Calculated properties

crystal; symmetry; case; method; result; measured
CsCaCO₃F; P-6m2; lattice parameters set to CsPbCO₃F values; HSE06+BSE; "binding energy of the lowest direct exciton 1.707 eV; refractive index at 589 nm with excitons 1.691"; -
Cs₂NaAlF₆; Fm-3m; -; G0W0+BSE; "binding energy of the lowest direct exciton 1.332 eV; energy of the lowest bright exciton 9.305 eV; refractive index at 589 nm with excitons 1.522"; -
CsBeBrCl₂; Cc; ε_[100] = -2.4%, uniaxial; HSE06+BSE; "binding energy of the lowest direct exciton 0.826 eV; energy of the lowest bright exciton 5.626 eV; refractive index at 589 nm with excitons 1.784"; -
YO₂; Amm2; -; HSE06+BSE; "binding energy of the lowest direct exciton 1.788 eV; energy of the lowest bright exciton 3.588 eV; refractive index at 589 nm with excitons 2.000"; -
SnSe₂O₆; P2₁/c; +2.4% equibiaxial strain in (100); HSE06+BSE; "binding energy of the lowest direct exciton 0.892 eV; energy of the lowest bright exciton 4.401 eV; refractive index at 589 nm with excitons 1.931"; -
Pb₂Nb₂O₇; C2/m; lattice parameters set to Sn₂Nb₂O₇ values; G0W0+BSE; "binding energy of the lowest direct exciton 0.408 eV; refractive index at 589 nm with excitons 2.392"; -
PbSi4O9; C2; -; G0W0+BSE; "binding energy of the lowest direct exciton 0.748 eV; refractive index at 589 nm with excitons 1.927"; -
PNO₂F₆; Cmmm; -; HSE06+BSE; "binding energy of the lowest direct exciton 2.943 eV; energy of the lowest bright exciton 3.790 eV"; -
AlSBr; C2/m; -; HSE06+BSE; "binding energy of the lowest direct exciton 0.676 eV; refractive index at 589 nm with excitons 2.144"; -
HgHfF₆; Fm-3m; -; HSE06+BSE; "binding energy of the lowest direct exciton 2.900 eV; energy of the lowest bright exciton 5.064 eV; refractive index at 589 nm with excitons 1.583"; -
double perovskite Sr2AlTaO6; Fm-3m; at 4 GPa; HSE06+BSE; "binding energy of the lowest direct exciton 0.711 eV; refractive index at 589 nm with excitons 2.121"; -
RbLiGeF₆; P312; -; HSE06+BSE; "binding energy of the lowest direct exciton 3.096 eV; energy of the lowest bright exciton 6.541 eV; refractive index at 589 nm with excitons 1.439"; -
KNbO₃; Amm2; -2.4% equibiaxial strain in (001); HSE06+BSE; "binding energy of the lowest direct exciton 0.420 eV; refractive index at 589 nm with excitons 2.319"; unstrained KNbO3 (Amm2): refractive index = 2.2912 (single crystal, at 600 nm)
ferroelectric LiTaO₃; R3c; -; HSE06+BSE; "binding energy of the lowest direct exciton 0.565 eV; energy of the lowest bright exciton 4.513 eV; refractive index at 589 nm with excitons 2.367"; refractive index = 2.18 (single crystal, at 633 nm, listed as n0)
PS; C2/c; -; HSE06+BSE; "binding energy of the lowest direct exciton 0.819 eV; energy of the lowest bright exciton 2.454 eV"; -
N; Immm; P = 4.5 GPa; HSE06+BSE; "binding energy of the lowest direct exciton 4.515 eV; energy of the lowest bright exciton 7.292 eV; refractive index at 589 nm with excitons 1.575"; N2 (solid) at ambient pressure: refractive index = 1.22 (4 K)